Simulation summary

Task: estimate the rev-vdW-DF2//r2SCAN+rVV10 result for the reaction Ru(tmm)(CO)3 → C7H5O3Ru* + H* (by C-H scission; Ru(tmm)(CO)3 = tricarbonyl(trimethylenemethane)ruthenium) at a full inhibitor layer of thiophene (bound by thiophene → C4H4S*; 2.5 per nm²) on clean (0001) facet of Ru (cell footprint 1.57 nm²) (remark: not checked against measurements).
Answer: transition-state level, with the zero of energy at the separated reactants 0.50 eV, activation energy from the adsorbed state 1.20 eV, increase in TS energy caused by the inhibitor, relative to the uninhibited surface, each at its best site 3.53 eV and energy of the adsorbed products relative to the separated reactants 0.10 eV

Q: What does rev-vdW-DF2//r2SCAN+rVV10 give for the reaction Hf(NMe2)4 → HfC8H24N4(H)* (in which the surface's O-H bond parts, with what it took from the surface in brackets; Hf(NMe2)4 = tetrakis(dimethylamido)hafnium) at a full inhibitor layer of methanethiol (bound by MeSH + OH* → CH3S* + H2O; 3.3 per nm²) on amorphous HfO2 with 6.7 OH per nm² (1.19 nm² cell) (remark: not checked against measurements; from a constrained structure, not a true saddle; one patch of a glass that a learned potential made)?
A: The transition-state level, with the zero of energy at the separated reactants is -1.09 eV and the increase in TS energy caused by the inhibitor, relative to the uninhibited surface, each at its best site is 0.79 eV.

Q: What does rev-vdW-DF2//r2SCAN+rVV10 give for the reaction Hf(NMe2)4 → Hf(NMe2)3* + NMe2* (Hf(NMe2)4 = tetrakis(dimethylamido)hafnium) at a full inhibitor layer of 3-hexyne (bound by hexyne → C6H9* + H*; 2.6 per nm²) on pristine C54-TiSi₂(001) (cell footprint 1.57 nm²) (remark: not checked against measurements; the slab has a lower form)?
A: The transition-state level, with the zero of energy at the separated reactants is 1.98 eV, the activation energy from the adsorbed state is 2.52 eV, the increase in TS energy caused by the inhibitor, relative to the uninhibited surface, each at its best site is 4.59 eV and the energy of the adsorbed products relative to the separated reactants is 1.69 eV.

Task: estimate the optB88-vdW//r2SCAN+rVV10 result for the reaction [C7H5O2]* + MoCl5 → Cl* + [C7H5O2]MoCl4 at a full inhibitor layer of benzoic acid (bound by PhCOOH + NH2* → C7H5O2* + NH3; 4.3 per nm²), less one molecule per cell, on amorphous Si₃N₄ surface with 4.3 NH₂ nm⁻² and 4.3 NH nm⁻² (cell footprint 1.16 nm²) (remark: not checked against measurements; its edge-sharing tetrahedra may be unusually reactive; one patch of a glass that a learned potential made; the slab has a lower form).
Answer: transition-state level, with the zero of energy at the separated reactants 1.27 eV, activation energy from the adsorbed state 2.12 eV, energy of the adsorbed products relative to the separated reactants -0.46 eV and E(separated products) − E(separated reactants) 0.34 eV